Calculated properties

[HISS] H_i at the Si3N4/Al0.25Ga0.75N interface for both polarities of Al0.25Ga0.75N, 1.7 Å into the amorphous Si3N4 from interface 1, the metal face, (0001), of Al0.25Ga0.75N against Si3N4, bonded to 1 N at charge +1, bonded to 1 Ga at charge -1 (remark: one site in one model; the defect moves or rebonds away from this site; the same calculation in HSE06 missed its lab check): transition level above valence band of Al0.25Ga0.75N (+1/-1) = 3.50 eV
[r2SCAN] interstitial H atom near the interface of Al2O3 with Al0.25Ga0.75N(0001), z = 5.0 Å into the a-Al2O3 from interface 1, Al0.25Ga0.75N Ga face (0001) against amorphous Al2O3, coordination 1 O (q = +1) and 2 Al (q = -1) (remark: one site in one model; one charge is only metastable; the H stays a proton, with its electrons on the stack's own atoms; the same calculation in HSE06 missed its lab check): transition level above valence band of Al0.25Ga0.75N (+1/0) = 4.07 eV